We ran r2SCAN+SOC on the Cd_Sn defect in hexagonal Ba5Al5Sn in P-6m2, #187 (sublattice concentration 1/4) (remark: doubtful: it includes the strain energy of another functional's geometry) and found that its ΔE_sub is 1.8 eV. We ran DFT-HSE06 on the tetragonal SrNi2Ga2 (100) surface in P4/nmm, #129 (6.3 Å thick layer) and found that its mean density of states in a window of roughly ±0.2 eV centred on E_F is 0.370 states/eV per atom. When Pb substituting for Ta in Ta2Nb3Ru5 in P2/m (1 in 6) is calculated with r2SCAN+SOC, the mean density of states in a window of roughly ±0.4 eV centred on E_F is 0.569 states/eV per atom. When the tetragonal Cd2GeSe4 (101) surface in I-42m, #121 (10.5 Å thick layer) is calculated with HISS, the calculated direct band gap is 3.090 eV. When monoclinic CsUO3Cl in P21/m, #11 is calculated with HISS, the calculated band gap is 4.7 eV. When the monoclinic Pb3S2Se (010) surface in P21/m, #11 (8.4 Å thick layer) is calculated with HSE12s, the calculated direct band gap is 2.013 eV. When monoclinic Cd2Si2AsP3 in C2, #5 is calculated with DFT-r2SCAN, the ε(0) is 13. When the V_P⁰ defect in tetragonal SrBe2P2 in I4/mmm, #139 (pure-element reservoirs, 25-atom supercell) is calculated with DFT-HSE06 (remark: doubtful: it includes the strain energy of another functional's geometry), the defect formation enthalpy ΔH_f is 3.6 eV. We ran DFT-PBEsol on the monoclinic La3NiCu3 (001) surface in C2/m, #12 (14.5 Å thick layer) and found that its γ_surf is 1.1 J/m^2. We ran PET-OMAD-S (machine-learned potential) on Sb substituting for Te (site 5 of 5) in Sn4Ge2STe5 in P3m1 (1 in 20) and found that its ΔE_sub is 0.6 eV. When tetragonal AuAg2SiSe4 in I-42m, #121 is calculated with BEEF-vdW, the calculated band gap is 0.0 eV. We ran MS0 on Rb5SrK2Zn4Ge4 in Cm (far pair) and found that its calculated widest gap in the density of states around E_F is 0.279 eV and its calculated energy separation between the highest filled and lowest empty states is 0.000 eV. When the (100) surface of rutile MgF2 in P42/mnm (13.9 Å film) is calculated with DFT-PBEsol, the ionisation energy is 9.5 eV. When the orthorhombic SrRh2Ga2 (010) surface in Fddd, #70 (10.5 Å thick layer) is calculated with DFT-HSE06 (remark: doubtful: it includes the strain energy of another functional's geometry), the γ_surf is 1.5 J/m^2. When the V_Cd⁰ defect (site 2 of 3) in trigonal Cd6S5Se in P31m, #157 (simulation box of 36 atoms) is calculated with DFT-HSE06 (remark: doubtful), the net spin magnetization integrated over the cell is 2 μ_B. When the (110) surface of Ga2GeS in I-42d (15.8 Å film) is calculated with DFT-PBEsol, the ionisation energy is 4.9 eV. When a (0001) slab of La2Pt6Zn (thickness t ≈ 12 Å (ordered-cell indices), Ir substitution at the outermost Pt sites) is calculated with DFT (LDA), the mean density of states in a window of roughly ±0.2 eV centred on E_F is 1.012 states/eV per atom. We ran DFT-PBEsol on a (10-11) slab of Ta6Mo (roughly 8 Å in thickness, corresponding to a {653} face of the cubic parent) and found that its mean density of states in a window of roughly ±0.2 eV centred on E_F is 1.143 states/eV per atom. We ran r2SCAN+D3(BJ) on YInSe3 in P3m1 and found that its length of lattice vector a is 4.145 angstrom and its unit cell dimension c is 9.667 angstrom. When a (001) slab of selenium (~11 Å thick, outermost Se replaced by Te) is calculated with HSE06+D3(BJ), the calculated band gap is 0.0 eV. We ran DFT-PBEsol on rhombohedral BeHgZn2S4 in R3m, #160 and found that its lowest zone-center optical phonon frequency (negative if imaginary) is 27.64 cm-1. We ran PET-OMat-S (machine-learned potential) on the Sb_Ge defect in hexagonal TiIrGe in P-6m2, #187 (sublattice concentration 1/12) and found that its ΔE_sub is 0.9 eV. When the V_Si⁰ defect in tetragonal YRS in I4/mmm, #139 (simulation box of 25 atoms) is calculated with DFT-r2SCAN, the average outward displacement of the defect's nearest neighbors is 0.024 angstrom and the maximum displacement of a host atom from its unrelaxed position is 0.072 angstrom. We ran DFT-r2SCAN on the B_C defect in tetragonal Y2RuAgC in P4/mmm, #123 (sublattice concentration 1/6) and found that its length of lattice vector a is 5.002 angstrom, its unit cell dimension c is 3.891 angstrom, its ⟨d_NN⟩ (dopant site, 2-fold coordination) is 1.988 angstrom and its change in average atomic volume is 1.015 %. We ran DFT-HSE06 on the orthorhombic La2Cu2O5 (100) surface in Pbam, #55 (10.8 Å thick layer) and found that its mean density of states in a window of roughly ±0.2 eV centred on E_F is 0.261 states/eV per atom. We ran PET-OMat-S (machine-learned potential) on the V_Ni⁰ defect in hexagonal Ni2SnSb in P-6m2, #187 (pure-element reservoirs, 32-atom supercell) and found that its defect formation enthalpy ΔH_f is 0.8 eV. When orthorhombic In2Al3P4As in Imm2, #44 is calculated with DFT-PBEsol, the enthalpy of formation is -0.4 eV per atom. When tetragonal NiAuIn4 in P4/mmm, #123 is calculated with DFT-PBEsol, the average volume per atom is 21 Å³ per atom. When InGaAl4Sb4As2 in Cm is calculated with r2SCAN+D3(BJ) (remark: doubtful: it includes the strain energy of another functional's geometry), the ΔE_mix vs. Cm InGaAl4Sb6 and Cm InGaAl4As6 is 32.31 meV atom⁻¹. When the (100) surface of InAlAsSb in Pmmn (7.5 Å film) is calculated with GAM (remark: doubtful), the mean density of states in a window of roughly ±0.2 eV centred on E_F is 0.478 states/eV per atom. When Bi substituting for Pb in CsPbBr3 in R-3c (1 in 6) is calculated with DFT-HSE06 (remark: doubtful), the net spin magnetization integrated over the cell is 0.500 μ_B and the largest on-site spin moment is 0.117 μ_B. We ran BEEF-vdW on the Au_Ta defect (site 2 of 2) in 4Hb-tantalum diselenide in P63/mmc, #194 (sublattice concentration 1/12) and found that its mean density of states in a window of roughly ±0.4 eV centred on E_F is 0.584 states/eV per atom.